DFT results

* wurtzite Al₀.₆₇Sc₀.₃₃N alloyed with Ga at 33.3% of the cation sites, fully relaxed, single Sc₁₆Al₁₆Ga₁₆N₄₈ SQS: r2SCAN+rVV10 (remark: this method missed its lab check) kt² 14.6 %
* wurtzite AlN with 8.33% Sr and 8.33% Ge on the cation sublattice, fully relaxed, single Al₄₀Sr₄Ge₄N₄₈ SQS: r2SCAN+rVV10 (remark: this method missed its lab check) kt² 5.1 %
* wurtzite AlN with 16.7% Mg and 16.7% Si on the cation sublattice, (0001) film, -3% biaxial strain, one Al₃₂Mg₈Si₈N₄₈ SQS: r2SCAN meta-GGA (remark: the same calculation in r2SCAN+rVV10 missed its lab check) kt² 2.2 %
* wurtzite ZnO with 8.33% Li and 8.33% Sc on the cation sublattice, fully relaxed, single Zn₄₀Li₄Sc₄O₄₈ SQS: HSE06 hybrid DFT (remark: not checked against measurements) kt² 8.4 %
* wurtzite AlN doped with Ge (6.25% of cation sites), charge-compensated by cation vacancies (2.08% of cation sites), fully relaxed, single Al₄₄Ge₃N₄₈ SQS: r2SCAN meta-GGA (remark: the same calculation in r2SCAN+rVV10 missed its lab check) kt² 6.6 %
* wurtzite-type GaN with scandium on 50% of the cation sites, segregated to every second (0001) plane, σ = 0, Ga₂₄Sc₂₄N₄₈ supercell: HSE06 hybrid DFT (remark: not checked against measurements) kt² 9.1 %
* wurtzite Al₀.₇₅Sc₀.₂₅N alloyed with La at 8.33% of the cation sites, fully relaxed, single Al₃₂Sc₁₂La₄N₄₈ SQS: DFT (PBEsol) (remark: the same calculation in r2SCAN+rVV10 missed its lab check) kt² 16.8 %
* B-substituted wurtzite AlN (16.7% of all cation sites) with neighboring c-plane cation layers filled one by one, σ = 0, Al₄₀B₈N₄₈ supercell: DFT-LDA (remark: the same calculation in r2SCAN+rVV10 missed its lab check) kt² 8.2 %
* wurtzite GaN alloyed with Y at 16.7% of the cation sites, (0001) film, -2% biaxial strain, one Ga₄₀Y₈N₄₈ SQS: r2SCAN+rVV10 (remark: not checked against measurements) kt² 2.4 %
* wurtzite AlN alloyed with Lu at 8.33% of the cation sites, fully relaxed, single Al₄₄Lu₄N₄₈ SQS: DFT-LDA (remark: the same calculation in r2SCAN+rVV10 missed its lab check) kt² 10.5 %
* wurtzite AlN with Zn on 16.7% of the cation sites and Zr on 16.7% of the cation sites, (0001) film at -3% biaxial strain, one quasi-random Al32Zn8Zr8N48 cell: DFT (PBEsol) (remark: the same calculation in r2SCAN+rVV10 missed its lab check) kt² 5.6 %
* wurtzite AlN with Mg on 25% of the cation sites and Ta on 12.5% of the cation sites, (0001) film at +2% biaxial strain, one quasi-random Al30Mg12Ta6N48 cell: DFT (PBEsol) (remark: the same calculation in r2SCAN+rVV10 missed its lab check) kt² 33.9 %
* wurtzite GaN alloyed with Gd at 33.3% of the cation sites, (0001) film, -3% biaxial strain, one Ga₃₂Gd₁₆N₄₈ SQS: r2SCAN+rVV10 (remark: not checked against measurements) kt² 1.4 %
* wurtzite AlN alloyed with Y at 33.3% of the cation sites, fully relaxed, single Al₃₂Y₁₆N₄₈ SQS: DFT-LDA (remark: the same calculation in r2SCAN+rVV10 missed its lab check) kt² 16.3 %
* wurtzite Al0.67Sc0.33N with B on 16.7% of the cation sites, (0001) film at -2% biaxial strain, one quasi-random Al24Sc16B8N48 cell: DFT-LDA (remark: the same calculation in r2SCAN+rVV10 missed its lab check) kt² 12.0 %
* wurtzite ZnO alloyed with Ca at 8.33% of the cation sites, (0001) film, 0% biaxial strain, one Zn₄₄Ca₄O₄₈ SQS: DFT-LDA (remark: not checked against measurements) kt² 10.8 %
* wurtzite AlN with Hf on 12.5% of the cation sites and compensating vacancies on 4.17% of the cation sites, stress-free, one quasi-random Al40Hf6N48 cell: r2SCAN+rVV10 (remark: this method missed its lab check) kt² 16.3 %
* wurtzite-type ZnO, (0001)-oriented film, +1% biaxial strain: DFT (PBEsol) (remark: not checked against measurements) kt² 8.9 %
* wurtzite AlN with 12.5% Mg and 12.5% Si on the cation sublattice, fully relaxed, single Al₃₆Mg₆Si₆N₄₈ SQS: DFT-LDA (remark: the same calculation in r2SCAN+rVV10 missed its lab check) kt² 8.2 %
* wurtzite ZnO alloyed with Mg at 66.7% of the cation sites, (0001) film, 0% biaxial strain, one Mg₃₂Zn₁₆O₄₈ SQS: r2SCAN+rVV10 (remark: not checked against measurements) kt² 20.4 %
* wurtzite GaN with 12.5% Li and 12.5% P on the cation sublattice, fully relaxed, single Ga₃₆Li₆P₆N₄₈ SQS: DFT-LDA (remark: not checked against measurements) kt² 0.5 %
* wurtzite AlN with Mg on 8.33% of the cation sites and O on 8.33% of the anion sites, stress-free, one quasi-random Al44Mg4N44O4 cell: DFT-LDA (remark: the same calculation in r2SCAN+rVV10 missed its lab check) kt² 9.6 %